Substitutional P on the Si site at the Si-core 90° Shockley partial in the basal plane of silicon carbide (SiC) in P6_3mc (4H polytype, Burgers vector 1/3⟨1-100⟩, line along ⟨11-20⟩, glide plane (0001), core structure: glide set, with the single-period reconstruction, one defect per 12.3 Å of line) was studied in DFT (r2SCAN) (remark: this method missed its lab check in Si), where its defect–dislocation binding energy for q = +1, positive for attraction equals 0.61 eV.
Within rev-vdW-DF2, the reaction CH3OH* → CH3O* + H* on Mo(321) precovered with 1.8 acac per nm² (1.67 nm² cell, acac: acetylacetonate) (remark: this method missed its lab check on clean surfaces' barriers; the layer has a lower arrangement that the search missed) is found to have a forward barrier E_a,fwd, referenced to the adsorbed reactant of 0.33 eV and an E_a of the reverse step, with the products adsorbed apart as the reference of 2.21 eV.